{"compound": "H-passivated Si(100)-(2×1), each dimer atom bonded to one H", "system": "reaction Si-H* + SiCl4 → Si-SiCl3* + HCl (ligand exchange on a hydrogen-ended surface), 1.18 nm² supercell", "method": "r2SCAN+rVV10", "remark": "not checked against measurements", "activation barrier relative to the adsorbed state [eV]": 2.02, "transition state energy with respect to the isolated reactants [eV]": 1.72, "reverse barrier from the adsorbed products [eV]": 1.43, "overall kinetic barrier for reaction and desorption (largest cumulative climb between any state and a later one) [eV]": 2.02}
{"compound": "hydroxylated (101) face of α-cristobalite (SiO2) bearing 4.9 Q³ silanols per nm²", "system": "etch step (*NH)(*O)2SiF + CH3F(g) → (*NH)(*O)SiF2 + *OCH3 (CH3F breaking the Si-O back bond; NH in place of one of the site's O neighbours), cell area 1.63 nm²", "method": "RPBE//r2SCAN+rVV10", "remark": "r2SCAN+rVV10 missed its lab check on barriers", "activation barrier relative to the adsorbed reactants [eV]": 3.62, "barrier height relative to the separated reactants [eV]": 3.56, "ΔE‡_rev [eV]": 1.78}